a-In–Ga–Zn–O with cation ratio In:Ga:Zn = 1:1:2, Zn atom (bonded to 5 O at 1.99 to 2.18 Å), defect-free quenched configuration #3 | r2SCAN with semicore states (remark: such values missed their lab check; a learned potential made the glass) | quadrupole coupling C_Q of ⁶⁷Zn: 24.1 MHz
amorphous In-Zn mixed oxide with a molar In-to-Zn ratio of 1:3, Zn atom (bonded to 4 O; 2.60 Å from the defect) at interstitial H (charge -1; as H on metal; nearest metals Zn at 1.7 Å, Zn at 1.7 Å, Zn at 2.6 Å, Zn at 2.6 Å and Zn at 2.7 Å) | LAK on r2SCAN geometries (remark: such values missed their lab check; a learned potential made the glass; usually not the lowest form at this charge; the sign means little, as η is near 1) | quadrupole coupling C_Q of ⁶⁷Zn: 19.4 MHz
low-density amorphous InGaZnO₄ (5.53 g/cm³), Zn atom (bonded to 5 O; to 4 O without the defect; 3.56 Å from the defect) at an O vacancy holding two H (charge 0; as two H on metals; the missing O was bonded to 4 In; nearest metals In at 2.1 Å, In at 2.3 Å, In at 2.3 Å, In at 2.5 Å and Zn at 3.5 Å) | r2SCAN (remark: such values missed their lab check; a learned potential made the glass; the structure isn't a minimum in HSE06) | quadrupole coupling C_Q of ⁶⁷Zn: -15.8 MHz | field-gradient asymmetry η: 0.71
amorphous In-Ga-Zn oxide (In:Ga:Zn = 1:1:4), Zn atom (bonded to 4 O; 3.82 Å from the defect) at an O vacancy (charge 0; the missing O was bonded to 4 Zn; nearest metals Zn at 1.5 Å, Zn at 1.8 Å, Zn at 1.9 Å, Zn at 3.2 Å and Zn at 3.3 Å) | r2SCAN (remark: such values missed their lab check; a learned potential made the glass) | quadrupole coupling C_Q of ⁶⁷Zn: 22.5 MHz | field-gradient asymmetry η: 0.59